First-principles data

Al on Zn's site next to interstitial O in InGaZnO4 (P2/m) (Ga and Zn ordered in rows, charge +1, on the O site with 2 Ga at 1.89 to 1.90 Å and 2 Zn at 1.99 to 2.34 Å, atom: Al with 5 O at 1.81 to 1.91 Å, part of the defect) was studied in HSE06 ΔSCF on r2SCAN geometries (remark: such values missed their lab check, which had only other elements), where its Al 2p core-level shift with respect to Al_Ga in the 0 charge state equals 0.41 eV.
Within r2SCAN+rVV10, MeSH adsorbed on amorphous Si2N2O with 1.7 NH2, 3.4 OH and 3.4 NH per nm² (molecular adsorption, coverage 0.85 nm⁻²) (remark: one small patch, and a learned potential made the glass; the surface is metastable, as it has a lower form) is found to have a surface deformation energy of 0.04 eV, an adsorbate contribution to the deformation energy of 0.01 eV, an interaction energy of the deformed adsorbate and surface of -0.60 eV, a nonlocal dispersion component of E_ads of -0.21 eV, a ZPE change on adsorption of 0.03 eV and a largest harmonic wavenumber of the adsorbed species of 3146 cm^-1.
gaseous BaI2 (name: barium diiodide) was studied in ωB97M-V//ωB97X-D3(BJ), where its barium 6s content of the orbital containing the added electron in the relaxed negative ion equals 70 %, its share of the attached electron's orbital in the relaxed anion not accounted for by the isolated atoms' occupied shells equals 25 % and its r.m.s. radius of the attached electron's orbital in the geometry-optimised anion equals 3.1 Å.
Sr on Ti's site in anatase TiO2 (I41/amd) was studied in r²SCAN, where its Bader charge of the Sr atom in charge state 0 equals 1.61 e and its Bader charge of the Sr atom in charge state -2 equals 1.57 e.
Within rev-vdW-DF2 with HSE06 band edges, a substitutional La impurity in cubic diamond (C) (Δμi = 0 for all elements, relative to the elemental phases) (remark: not converged with the cell's size; not checked against measurements) is found to have an energy of defect formation with the Fermi level at the gap centre of 20.26 eV and a defect charge state q (EF at midgap) of 0.00 e.
cyclo[C(CHCH)CCHCHCH]* + O* → cyclo[C(CHC)CCHCHCH]* + OH* on Rh(211) was studied in RPBE//rev-vdW-DF2, where its transition-state energy relative to the separately adsorbed reactants equals 0.97 eV.
Within r2SCAN-D4//ωB97M-V, the gas-phase reaction NbEt5 → NbHEt4 + C2H4 (remark: not checked against measurements) is found to have a single-step enthalpy barrier at 298 K of 107.4 kJ/mol.
1,3-dimethylimidazol-2-ylidene adsorbed on Si(100)-(2×1), with one OH and one H on each dimer, and every OH on the same side of the row (coverage 0.85 per nm², reacted: C5H9N2 (with H from the surface, unbound)) was studied in rev-vdW-DF2//r2SCAN+rVV10 (remark: not checked against measurements; other products may be lower), where its ΔE_ads, reactive, from the gas phase (exothermic < 0) equals -1.27 eV.
gaseous HfCl3(SMe)⁺ (doublet, cation of: trichloro(methanethiolato)hafnium) was studied in ωB97X-D3(BJ), where its Hirshfeld charge of the hafnium atom equals 0.74 e, its Hirshfeld charge on each Cl atom equals -0.08 e, its Hirshfeld charge on the methanethiolato ligand equals 0.50 e, its unpaired spin population on hafnium from Hirshfeld analysis equals 0.03, its spin population (Hirshfeld) of each chlorine atom equals 0.02 and its Hirshfeld spin population on the methanethiolato ligand equals 0.94.
A C atom (bonded to 3 H and C) of intact adsorbed EtSH on p(2×2)-O/Ir(111) (0.25 ML, fcc hollow) (surface concentration Γ = 0.98 nm⁻²) was studied in r2SCAN ΔSCF on r2SCAN+rVV10 geometries (remark: not checked against measurements), where its initial-state part of the C 1s shift (relative to C bonded to 3 H and C in gaseous EtSH, after adding the adsorbate-free surface's work function) equals 1.45 eV.
Within r2SCAN+rVV10, an m-Hf0.5Zr0.5O2 (-111) slab in vacuum (P21/c, 5 cation layers) (alternating Hf and Zr planes, 4 O adsorbed as peroxide on each surface per 44 Å² cell) (remark: not checked against measurements) is found to have a percentage change from bulk in the separation of cation layers 1 and 2 (labelled from the surface whose vacuum level is higher) of 0.5 %, a percentage change from bulk in the separation of cation layers 2 and 3 (labelled from the surface whose vacuum level is higher) of -0.2 %, a percentage change from bulk in the separation of cation layers 3 and 4 (labelled from the surface whose vacuum level is higher) of -0.2 % and a percentage change from bulk in the separation of cation layers 4 and 5 (labelled from the surface whose vacuum level is higher) of 0.7 %.
Within PBE0-D3(BJ), gaseous V(CF3)Cl3 is found to have a V-L bond length (L bound through C) of 2.065 Å, a shortest V–Cl bond distance between the central atom and a ligand of 2.108 Å, a maximum V-Cl distance between the central atom and its ligands of 2.127 Å, an intrinsic atomic orbital charge on the central V of 1.15 e and an atoms-in-molecules (AIM) charge of the central V atom of 1.81 e.